{"compound": "t-phase Hf0.5Zr0.5O2 (space group P42/nmc) with 3.12 cation% Ge and 3.12 cation% Ce", "system": "stress-free, Hf15Zr15GeCeO64 SQS supercell, one configuration", "method": "r2SCAN+rVV10", "average QTAIM atomic charge of Ge [e]": 2.49, "average QTAIM atomic charge of Hf [e]": 2.74, "average QTAIM atomic charge of Zr [e]": 2.70, "average QTAIM atomic charge of Ce [e]": 2.42, "average QTAIM atomic charge of O [e]": -1.35}